Computed values

orthorhombic MoPtSi (Pnma, no. 62) by DFT (PBEsol) => formation energy -0.54 eV per atom
orthorhombic W2BC2 (Imm2, no. 44) by optPBE-vdW => density of states within about 0.4 eV of the Fermi level 0.459 states/eV per atom
tetragonal BaSr3In4P4 (I4mm, no. 107) by r2SCAN meta-GGA => density of states within about 0.4 eV of the Fermi level 0.245 states/eV per atom
orthorhombic MoWPt2Pd2 (Pmm2, no. 25), 1 + 1 superlattice by MACE-MPA-0 (machine-learned potential) => volume 15.3 Å³ per atom
hexagonal YTaN2 (P6_3/mmc, no. 194) by MACE-MPA-0 (machine-learned potential) => shear modulus (Hill average) 153.5 GPa, Young's modulus (Hill average) 386.6 GPa, elastic constant C11 496.2 GPa, elastic constant C12 187.6 GPa, elastic constant C13 147.5 GPa, elastic constant C33 457.7 GPa
orthorhombic Ta3Al (Cmcm, no. 63) by r2SCAN meta-GGA => lattice constant a 6.220 Å, lattice constant b 9.570 Å, lattice constant c 4.670 Å, density 13.62 g/cm³, mean distance to the nearest neighbour 2.784 Å, mean distance from Al to its 12 nearest neighbours 2.920 Å
tetragonal CdHgSe2 (P-4m2, no. 115), 1 + 1 superlattice by CHGNet 0.3.0 (machine-learned potential) => shear modulus (Hill average) 3.91 GPa, Young's modulus (Hill average) 11.38 GPa, Poisson's ratio (Hill average) 0.455, longitudinal speed of sound in a polycrystal 2.698 km/s, transverse speed of sound in a polycrystal 0.779 km/s, elastic Debye temperature 84.81 K
rhombohedral Ni5CuSb2 (R-3m, no. 166) by DFT (PBEsol) => density of states within about 0.4 eV of the Fermi level 0.604 states/eV per atom
trigonal IrPtAl2 (P-3m1, no. 164), 3 + 3 superlattice by DFT (PBEsol) => formation energy -0.92 eV per atom
TiN (P-62m) by r2SCAN meta-GGA => formation energy -1.56 eV per atom; vs measured: TiN (face-centred cubic, Fm-3m): formation enthalpy = -80.5 kcal/mol
AlGa (Amm2), 3 + 3 superlattice by r²SCAN+D3(BJ) => density of states within about 0.4 eV of the Fermi level 0.361 states/eV per atom
Y2SeSF2 (P2/c), 2 + 2 superlattice by PET-MAD-S 1.6 (machine-learned potential) => shear modulus (Hill average) 24.20 GPa, Young's modulus (Hill average) 65.05 GPa, Poisson's ratio (Hill average) 0.344, longitudinal speed of sound in a polycrystal 4.780 km/s, transverse speed of sound in a polycrystal 2.331 km/s, elastic Debye temperature 285.8 K
orthorhombic Mn2FeCo (Amm2, no. 38), 1 + 1 superlattice by revTPSS => density of states within about 0.4 eV of the Fermi level 1.300 states/eV per atom
Po2Bi2S, freestanding sheet, two layers, parallel, Po over S by r²SCAN+D3(BJ) => ionization energy 4.97 eV
rhombohedral MgZnC2N4 (R-3m, no. 166), 1 + 1 superlattice by r2SCAN meta-GGA => hole mass (harmonic mean over directions) 1.278 m_e
InGaSSe2, freestanding sheet, two layers, turned 180°, Se over In by LAK (remark: doubtful: the k-mesh, or the interpolation on it, may be too coarse) => work function 3.70 eV
Ni2SnTe2, sheet, two layers, turned 180°, Te over Sn by HSE06+D3(BJ) => density of states within about 0.2 eV of the Fermi level 0.429 states/eV per atom
hexagonal FrZnAs (P-6m2, no. 187) by DFT (PBEsol) => shear modulus (Hill average) 20.76 GPa, Young's modulus (Hill average) 51.51 GPa, elastic constant C11 82.80 GPa, elastic constant C12 27.20 GPa, elastic constant C13 9.11 GPa, elastic constant C33 53.89 GPa
hexagonal Ba4Pt2AuZn (P-6m2, no. 187) by HSE06 hybrid DFT => calculated band gap 0.00 eV
monoclinic CdHgAs2P2 (C2, no. 5), 1 + 1 superlattice by r2SCAN meta-GGA => mean distance from As to its 4 nearest neighbours 2.540 Å, mean distance from P to its 4 nearest neighbours 2.474 Å
Ta2RhAuCo2Cd2 (P-4m2), 1 + 1 superlattice by DFT (PBEsol) => reflectance at 589 nm 55.52 %, refractive index at 589 nm 4.018, extinction coefficient at 589 nm 3.309, refractive index at 193 nm 1.418, extinction coefficient at 193 nm 1.960
orthorhombic Y4PdPtAl2 (Pmm2, no. 25), 1 + 1 superlattice by WC => density of states within about 0.4 eV of the Fermi level 0.952 states/eV per atom
cubic LiNbFeSn (F-43m, no. 216) by PBEsol+DMFT => calculated band gap 0.59 eV
monoclinic ZrSnS2Se2 (Cc, no. 9) by SevenNet-l3i5 (machine-learned potential) => shear modulus (Hill average) 15.77 GPa, Young's modulus (Hill average) 40.47 GPa, Poisson's ratio (Hill average) 0.283, longitudinal speed of sound in a polycrystal 3.377 km/s, transverse speed of sound in a polycrystal 1.857 km/s, elastic Debye temperature 207.7 K